Simulation summary

DFT (PBEsol) run on LiSrCrF6 [P312], neutral Sr interstitial, 27-atom cell finished: calculated maximum gap around the Fermi energy = 0.695 eV, calculated energy of the lowest unoccupied state relative to the highest occupied state = 0.544 eV
hybrid DFT (HSE06) run on PtS [P42/m, No. 84], Ni_Pt (site 3 of 3), 1 out of 16 finished: calculated maximum gap around the Fermi energy = 1.121 eV, calculated energy of the lowest unoccupied state relative to the highest occupied state = 1.121 eV [expt.: undoped PtS (tetragonal, B17, P42/mmc): optical gap = 0.8 eV (polycrystal)]
BEEF-vdW run on (010) TaMoSi surface [Ima2, No. 46], 12.0 Å thick finished: DOS near E_F (about ±0.2 eV) = 0.835 states/eV per atom
DFT (PBEsol) run on Ru2CuAl3 [Cmmm] finished: lowest optical phonon frequency at Γ (imaginary shown as negative) = 132.7 cm^-1
r2SCAN+SOC run on Sc8P3S4O [R-3m, No. 166], B_S (site 1 of 2), 1 out of 8 finished: DOS near E_F (about ±0.4 eV) = 0.352 states/eV per atom
DFT (r2SCAN) run on La6AsP2Te3 [P-1, No. 2], v_Te (q = 0) (site 1 of 2), relative to the pure elements, supercell of 36 atoms finished: defect formation energy = 4.41 eV
DFT (PBEsol) run on KRbAg2O4 [Amm2, No. 38] finished: aggregate shear-wave velocity V_S = 1.815 km s⁻¹, Debye temperature from elastic wave velocities = 222.8 K
DFT (PBEsol) run on Ca2LaAl9 [C2/m, No. 12], v_Ca (q = 0), 36 atoms/cell finished: DOS near E_F (about ±0.4 eV) = 0.469 states/eV per atom
DFT (r2SCAN) run on (101) Co2Pt2Ni3 surface [I4/mmm, No. 139], 7.8 Å thick finished: mean NN distance = 2.421 angstrom, slab thickness between the outermost nuclei = 6.898 angstrom, minimum interatomic distance = 2.329 angstrom
DFT (r2SCAN) run on Ta4Ru5Zn [P4/mmm], neutral Zn vacancy, 40-atom cell finished: mean outward displacement of first-shell atoms from the defect site = -0.021 angstrom, largest displacement of a host atom = 0.091 angstrom
PET-OMAD-S (machine-learned potential) run on SrAgTeBr [P4/nmm] finished: volume = 26.9 Å^3/atom
DFT (PBEsol) run on ZnGa2O4 [Imma, No. 74], Ga_Zn (q = 0), 28 atoms/cell finished: calculated maximum gap around the Fermi energy = 1.116 eV, calculated energy of the lowest unoccupied state relative to the highest occupied state = 0.000 eV
hybrid DFT (HSE06) run on (010) BiAsS3 surface [Pnma, No. 62], 7.5 Å thick finished: calculated direct gap E_g,dir = 1.969 eV
TASK run on NaCl-type SnSe, Rh_Sn, 1 out of 27 (remark: doubtful: the moment doesn't fit the electron count, so bands are partly filled on this k-mesh) finished: total magnetic moment per cell = 2.001 μ_B, largest atomic spin magnetic moment = 1.439 μ_B
PET-OMat-S (machine-learned potential) run on (100) AgBS2 surface [P21, No. 4], 13.0 Å thick finished: E_surf = 0.05 J/m2
DFT (PBEsol) run on RuNi4Al5 [C2/m, No. 12] (remark: without LO-TO splitting) finished: ω_max(Γ) = 385 cm^-1
r2SCAN+SOC run on Hf2Ge [P-62m, No. 189] finished: DOS near E_F (about ±0.4 eV) = 0.468 states/eV per atom
DFT (r2SCAN) run on In5Al2As7 [P1, No. 1], In_As (q = 0) (site 6 of 7), 28 atoms/cell finished: mean outward displacement of first-shell atoms from the defect site = 0.136 angstrom, largest displacement of a host atom = 0.253 angstrom
PET-OMat-S (machine-learned potential) run on Fe3Ir [Pmmn, No. 59] finished: formation enthalpy = -0.01 eV/atom
DFT (PBEsol) run on URhSn [P-62m, No. 189] finished: ρ = 12.59 g/cm^3, mean NN distance = 2.803 angstrom, a-axis lattice constant = 7.213 angstrom, cell length c = 4.037 angstrom, mean nearest-neighbour (NN) distance of rhodium for a coordination number of 9 = 2.864 angstrom [expt.: a = 7.365, c = 3.993 Å (Fe2P type, X-ray diffraction)]
DFT (r2SCAN) run on Pd8Ag, film, in (100) orientation,, ~8 Å slab cut parallel to the {110} planes of the cubic parent structure finished: calculated bandgap energy = 0.00 eV
r2SCAN+D3(BJ)-ATM run on InAl2P2As [P63mc, No. 186], Ge_As, 1 out of 8 (remark: doubtful: the moment doesn't fit the electron count, so bands are partly filled on this k-mesh) finished: total magnetic moment per cell = 0.556 μ_B, largest atomic spin magnetic moment = 0.121 μ_B
DFT (LDA) run on TaSn4S7Se3 [P3m1] finished: DOS near E_F (about ±0.4 eV) = 0.172 states/eV per atom
DFT (PBEsol) run on BaPd6Sb4 [P-6m2], As substituting for Sb (9-fold site), 1 in 12 finished: energy of substitution = 0.37 eV